Simulation summary

| Crystal | Space group | System | Method | Density of states N(E) averaged over approximately E$_{F}$ ± 0.4 eV [states/eV per atom] |
|---|---|---|---|---|
| hexagonal BiZnCu$_{6}$ | P-6m2 | - | vdW-DF-cx | 0.289 |
| monoclinic ordered PtGe$_{0.375}$Si$_{0.625}$ | Cm | neutral platinum antisite on the germanium site (site 2 of 3), 32-atom supercell | r2SCAN | 0.237 |